First-principles data

Mn3Cr9S16 [R3m] / r2SCAN / E_f -1.07 eV atom⁻¹